baddeleyite-type HfO2, W-vacancy pair (W_Hf–V_Hf), charge -1, spin 1/2, about C1 symmetry, nucleus: O with 2 Hf at 2.11 to 2.22 Å, with the most spin | DD-PBE0 on HSE06 geometries (remark: this charge is never the stable one) | isotropic ¹⁷O hyperfine coupling a: -41.1 MHz | axial ¹⁷O hyperfine coupling b (A∥ = a + 2b): -129 MHz | quadrupole coupling eQVzz/h of ¹⁷O: -15.2 MHz | net spin on the atom (in its Voronoi cell): 0.888 electrons
the aqueous cleavage of the Hf-N bond of HfF3-NH2 (a cluster model of the oxidised surface of a nitride of Hf) by H2O2 (keeping its O-O bond), 3 further explicit waters, etchant at 1 mol/L, a path on which the metal first binds the new group | r2SCAN-D4/SMD//B3LYP-D4 (remark: this method missed its lab check; the change with temperature is unreliable; the metal has fewer neighbors than in many solids, so may react far more easily than its film; the metal may hold too few waters; ωB97M-V's barriers on metals are below measured ones) | log10 of the Eyring rate per bond in s⁻¹ (80 °C, 1 mol/L of etchant): 6.1
m-ZrO2(-111) surface hydroxylated with 4.5 bridge-bonded OH per nm², reaction O-Zr(NEtMe)3* + OH → O-Zr(NEtMe)2(OH)* + NEtMe (ligand's substitution by a radical; following O-H* + Zr(NEtMe)4 → O-Zr(NEtMe)3* + HNEtMe; the grafted Zr is bonded to two O of the surface), 1.33 nm² cell | HSE06-D3(BJ)//r2SCAN+rVV10 (remark: not checked against measurements) | reaction energy (from the separated reactants to the separated products): -1.76 eV
Br-passivated 2×1 Si(100) surface with each dimer atom capped by a single Br, one impact of a neutral 25 eV Br atom, incident along the normal, aimed at a point 0.1 Å from the highest Si atom, on a line that passes 0.77 Å from Br 2.1 Å above the top and 0.10 Å from Si at the top, slab at 0 K, depths below the host's highest atom, negative above it | r2SCAN molecular dynamics (remark: one trajectory, not a mean) | gain in potential energy (at 1.2 fs): -0.22 eV | gain in potential energy (at 9.2 fs): -0.26 eV | gain in potential energy (at 17.3 fs): -0.25 eV | gain in potential energy (at 25.4 fs): 0.89 eV | gain in potential energy (at 34.2 fs): 8.29 eV | gain in potential energy (at 37.3 fs): 10.20 eV
Ir(CH2CHCH2)(CO)3* → Ir(CH2CCH2)(CO)3* + H* on Ir(111) already carrying 7.4 × 10¹⁴ O adatoms/cm², 1.61 nm² cell | harmonic transition-state theory on optB88-vdW//rev-vdW-DF2 (remark: the same calculation in rev-vdW-DF2 missed its lab check on clean surfaces' barriers; a ligand is bound by another atom than usual; an adsorbed state may be short-lived; the barrier may be far too high, as the path may not begin at the reactant's lowest pose; may be too fast, as any rise to the separated fragments isn't counted) | log10 of the forward rate constant in s⁻¹ (200 °C): 5.0 | log10 of the forward rate constant in s⁻¹ (300 °C): 6.5 | log10 of the forward rate constant in s⁻¹ (400 °C): 7.5
gaseous MgPhCl⁻, doublet, anion of: chloro(phenyl)magnesium | ωB97X-D3(BJ) | Hirshfeld charge on the Mg atom: 0.06 e | Hirshfeld charge on the phenyl ligand: -0.56 e | Hirshfeld charge on the Cl atom: -0.50 e | Hirshfeld spin population on the Mg atom: 0.84 | Hirshfeld spin population on the phenyl ligand: 0.11 | Hirshfeld spin population on the Cl atom: 0.05
amorphous SiO2 surface carrying 4.1 × 10¹⁴ OH/cm², band of the rock of CH3 bonded to C (mixed with the rock of CH3 bonded to N; one mode per cell) at the reacting site after the step (O)2Hf(NEtMe)2* + H2O → (O)2Hf(NEtMe)(OH)* + HNEtMe (earlier: Hf(NEtMe)4 binds at O-H and loses NEtMe as HNEtMe, then the grafted group loses NEtMe as HNEtMe to another O-H), 1.5 nm² cell | r2SCAN+rVV10 (remark: one small patch, and a learned potential made the glass; the product may have lower forms) | share of the named motion in the band: 34 %
4H-SiC in P6_3mc, Mg-Si pair (Mg_Si–Si_C), on the quasi-cubic site of C and the quasi-cubic site of Si, net spin 1 μB at charge +1 and 0 μB at charge 0, in a metastable form at charge +1 | DFT-r2SCAN (remark: one charge is never the lowest (negative U); such barriers missed their lab check, and real ones can be far lower) | Marcus capture barrier (hole capture at charge 0): 0.00 eV
amorphous oxide of In and Ga in the atomic ratio 2:1, O atom (bonded to 3 In and 1 Ga; 3.55 Å from the defect) at interstitial H (charge -1; as a hydroxyl; nearest metals In at 2.1 Å, In at 2.4 Å, In at 2.4 Å, In at 2.7 Å and In at 2.8 Å) | DFT-r2SCAN (remark: such values missed their lab check; a learned potential made the glass; the structure isn't a minimum in HSE06; it may ionize in a larger cell; metals trap two of the electrons, and in HSE06 such forms are almost never as stable as charge +1) | quadrupole coupling C_Q of ¹⁷O: 1.48 MHz | field-gradient asymmetry η: 0.33
Ge(111):H with one H on every top-layer Ge atom, after uptake of 2.4 HCl per nm², reaction HCl(g) → HCl(surface, split or whole), 1.25 nm² cell | HSE06//r2SCAN+rVV10 (remark: r2SCAN+rVV10 missed its lab check on metals; a rebuilt layer, which a real surface needn't reach) | mean reaction energy (from zero up to this coverage): -0.05 eV | mean reaction energy (from 1.6 per nm² up to this coverage): -0.21 eV
rutile GeO2 in P42/mnm, Sb on Ge's site next to a vacancy of Ge, charge -3, atom: Sb with 6 O at 1.86 to 2.05 Å, part of the defect | r2SCAN ΔSCF (remark: such values missed their lab check, which had only other elements) | core-level Sb 3d binding-energy shift (relative to Sb on Ge's site at charge +1): -1.82 eV | initial-state part of the Sb 3d shift (relative to Sb on Ge's site at charge +1): -1.84 eV | final-state (screening) part of the Sb 3d shift (relative to Sb on Ge's site at charge +1): 0.02 eV
amorphous InGaZnO_x (In/Ga/Zn molar ratio 2/1/3), Zn atom (bonded to 5 O; to 4 O without the defect; 2.41 Å from the defect) at interstitial H (charge +1; as a hydroxyl; nearest metals Ga at 2.2 Å, Zn at 2.4 Å, Zn at 2.6 Å, Ga at 2.9 Å and In at 2.9 Å) | LAK on r2SCAN geometries (remark: such values missed their lab check; a learned potential made the glass) | quadrupole coupling C_Q of ⁶⁷Zn: -28.7 MHz
aqueous oxidation of the Si-Si bond of SiF3-SiH2CH3 (a cluster model of carbon-doped silicon) by HO2⁻, 3 further explicit waters, etchant at 1 mol/L, multistep oxidation | ωB97M-V/C-PCM//B3LYP-D4 (remark: this method missed its lab check) | Gibbs energy of the reactant complex relative to the separated reactants (25 °C): 18.3 kJ/mol | Gibbs energy of the intermediate relative to the separated reactants (adduct, 25 °C): -52.8 kJ/mol | Gibbs energy of the second transition state relative to the separated reactants (Si-O forms, Si-Si breaks and O-O breaks, 25 °C): -15.3 kJ/mol | Gibbs energy of the product complex relative to the separated reactants (25 °C): -618.8 kJ/mol
bare GaSb(110), etch step (*Sb)2(*SbCl)GaCl → the surface without it + GaCl(g) (GaCl leaving; once the site has reacted with 1 Cl2), 1.58 nm² cell | HSE06-D3(BJ)//r2SCAN+rVV10 (remark: not checked against measurements; it's only for a move to another site) | reaction energy (to the adsorbed products, before desorption): 1.07 eV
tetragonal (P42/nmc) Hf0.5Zr0.5O2 with N on 3.12% and F on 3.12% of the anion sites, stress-free, one quasi-random Hf16Zr16O60N2F2 cell | DFT-PBEsol (remark: not checked against measurements; the tetragonal cell is distorted, and is tetragonal only on average) | calculated band gap (counting any defect levels): 3.86 eV
zinc blende Zn0.67Mg0.33O with Ga on 8.33% of the cation sites and compensating vacancies on 4.17% of the cation sites, stress-free, one quasi-random Zn26Mg16Ga4O48 cell | HSE06 on r2SCAN+rVV10 geometries (remark: this method missed its lab check) | calculated band gap (counting any defect levels): 2.79 eV